1. Ni₃Ba₂N₂(130) slab (Aea2): r2SCAN specific surface energy 0.79 J/m2